Calculated properties

Compound	Case	Method	Remark	Result
SiH(CH3)3 adsorbed on Ru(0001) precovered with 11.8 Si per nm²	1.02 nm² cell	RPBE//rev-vdW-DF2	the same calculation in rev-vdW-DF2 missed its lab check on clean surfaces; the surface itself rearranges; the layer rearranges into a lower form than its reference	E_ad (negative = bound) 0.22 eV
TiCl4 adsorbed on fluorinated bixbyite Y2O3(111), with 9.3 F per nm²	coverage 0.52 per nm², intact	RPBE-D3//r2SCAN+rVV10	not checked against measurements; one of several forms of this termination	energy of adsorption, negative when adsorption is favorable -1.63 eV
P(OMe)3 adsorbed on α-cristobalite SiO2(101) with 4.9 single silanols per nm²	coverage 0.61 per nm², intact	HSE06-D3//r2SCAN+rVV10	the same calculation in r2SCAN+rVV10 missed its lab check	energy of adsorption, negative when adsorption is favorable -0.87 eV
atomic F adsorbed on Ir(111)	-	rev-vdW-DF2	this method missed its lab check	E_ad (negative = bound) -3.64 eV; ΔE_f [HF(g)/H2(g) reference] 0.25 eV
phenol adsorbed on bare Co(0001)	coverage 1.19 per nm², intact	r2SCAN+rVV10	this method missed its lab check	energy of adsorption, negative when adsorption is favorable -1.79 eV
octafluorocyclobutane adsorbed on bare Si(100), with buckled dimers (p(2×2))	coverage 0.85 per nm², intact	HSE06-D3//r2SCAN+rVV10	the same calculation in r2SCAN+rVV10 missed its lab check; at best metastable, as a reacted form is lower in r2SCAN+rVV10	energy of adsorption, negative when adsorption is favorable -0.34 eV
ClF3 adsorbed on bare bixbyite-structured In2O3(111)	coverage 0.56 per nm², intact	RPBE-D3//r2SCAN+rVV10	not checked against measurements; partly dissociated, with a bond stretched by over 18%; at best metastable, as a reacted form is lower in r2SCAN+rVV10	energy of adsorption, negative when adsorption is favorable -1.27 eV
adsorbed CH3CH2CH3 on Mo(321)	-	r2SCAN+rVV10//rev-vdW-DF2	the same calculation in rev-vdW-DF2 missed its lab check	E_ad (negative = bound) -0.73 eV; ΔE_f [CH4(g)/H2(g) reference] 0.78 eV
MeSH adsorbed on fluorinated monoclinic HfO2(-111), with 18.3 F per nm²	coverage 0.76 per nm², intact	RPBE-D3//r2SCAN+rVV10	not checked against measurements; the surface is metastable, as it has a lower form; a bond of the surface opens	energy of adsorption, negative when adsorption is favorable -0.60 eV
Al(C2H5)2Cl/Al3Sc(111) with mixed Al/Sc termination	-	RPBE//rev-vdW-DF2	the same calculation in rev-vdW-DF2 missed its lab check	E_ad (negative = bound) -0.51 eV; formation energy relative to Al(s), CH4(g), HCl(g) and H2(g) 1.63 eV
AlMe2(OiPr) adsorbed on Si0.5Ge0.5(100)-(2×1), with one Cl on each dimer atom	coverage 0.82 per nm², intact	RPBE-D3//r2SCAN+rVV10	not checked against measurements; one random arrangement of the alloy; counts from the monomer, though the vapour can be largely dimers; at best metastable, as a reacted form is lower in r2SCAN+rVV10	energy of adsorption, negative when adsorption is favorable -0.42 eV
AsH3 adsorbed on β-Si3N4(0001) carrying 6.0 F atoms and 6.0 NH groups per square nanometre	coverage 0.67 per nm², intact	r2SCAN+rVV10	not checked against measurements	energy of adsorption, negative when adsorption is favorable -0.28 eV
NH3 adsorbed on bare Ge(100), with buckled dimers (p(2×2))	coverage 0.78 per nm², intact	r2SCAN+rVV10	this method missed its lab check	energy of adsorption, negative when adsorption is favorable -1.23 eV
SiBr2Cl2 adsorbed on Si/Ti-terminated C54-TiSi2(131) (axes a < b < c)	-	r2SCAN+rVV10//rev-vdW-DF2	the same calculation in rev-vdW-DF2 missed its lab check; some starts fell apart, so it may be short-lived	E_ad (negative = bound) -0.86 eV; E_f (vs. HCl(g), SiH4(g), HBr(g), H2(g)) -4.07 eV
CH3CHO adsorbed on Rh(111)	-	RPBE//rev-vdW-DF2	the same calculation in rev-vdW-DF2 missed its lab check; some starts fell apart, so it may be short-lived	E_ad (negative = bound) 0.02 eV; formation energy relative to CH4(g), H2O(g) and H2(g) 2.72 eV
SiMe3Cl adsorbed on bare monoclinic ZrO2(-111)	coverage 0.75 per nm², intact	ωB97M-V//r2SCAN+rVV10	not checked against measurements; at best metastable, as a reacted form is lower in r2SCAN+rVV10	energy of adsorption, negative when adsorption is favorable -0.91 eV
CH4 adsorbed on bare Cu2O(111)	coverage 0.81 per nm², intact	r2SCAN+rVV10	distant slab atoms move, so it may depend on the cell's size; the surface is metastable, as it has a lower form	energy of adsorption, negative when adsorption is favorable -0.33 eV
SiCl3N(CH3)2 adsorbed on Ru/Si-terminated CsCl-type RuSi(110)	-	RPBE//rev-vdW-DF2	the same calculation in rev-vdW-DF2 missed its lab check	E_ad (negative = bound) 0.62 eV; formation energy with respect to gaseous CH4, NH3, SiH4, HCl and H2 0.43 eV
ZrI4 adsorbed on hydroxylated α-Al2O3(0001), with 15.3 bridging OH per nm²	coverage 0.73 per nm², intact	RPBE-D3//r2SCAN+rVV10	not checked against measurements	energy of adsorption, negative when adsorption is favorable -2.53 eV
Mo((CH3)3CN)2(N(CH3)2)2 adsorbed on Si-terminated Mo5Si3(110)	-	optB88-vdW//rev-vdW-DF2	the same calculation in rev-vdW-DF2 missed its lab check; some starts fell apart, so it may be short-lived	E_ad (negative = bound) -2.44 eV; formation energy relative to Mo(s), CH4(g), NH3(g) and H2(g) 7.69 eV
BuPO3H2 adsorbed on hydroxylated anatase TiO2(001), with 4.7 terminal OH per nm²	coverage 0.78 per nm², intact	rev-vdW-DF2//r2SCAN+rVV10	not checked against measurements; the real surface's reconstruction is left out	energy of adsorption, negative when adsorption is favorable -1.50 eV
H2Se adsorbed on a free monolayer of MoS2	coverage 0.72 per nm², intact	rev-vdW-DF2//r2SCAN+rVV10	not checked against measurements	energy of adsorption, negative when adsorption is favorable -0.19 eV
surface-bound CH3CCH on aluminum-terminated RuAl(100)	-	RPBE//rev-vdW-DF2	the same calculation in rev-vdW-DF2 missed its lab check; the program warned about an electronic state	E_ad (negative = bound) -1.16 eV; ΔE_f [CH4(g)/H2(g) reference] 3.80 eV
SiH3I adsorbed on the Si-terminated HfSi(210) surface (b < c < a)	-	optB88-vdW//rev-vdW-DF2	the same calculation in rev-vdW-DF2 missed its lab check; some starts fell apart, so it may be short-lived	E_ad (negative = bound) -1.87 eV; formation energy relative to SiH4(g), HI(g) and H2(g) -2.54 eV